Calculated properties

crystal, case, functional, remark, "energy of the transition state less that on the clean surface, both relative to the gas [eV]"
the reaction Mo((CH3)3CN)2(N(CH3)2)2* → Mo(CH3C(CH2)(CH3)N)((CH3)3CN)(N(CH3)2)2* + H* on Mo(110) precovered with 24.0 B per nm², 1.75 nm² cell, rev-vdW-DF2, this method missed its lab check on clean surfaces' barriers; the search may have missed a lower arrangement of the layer; it binds differently on the clean surface, 1.51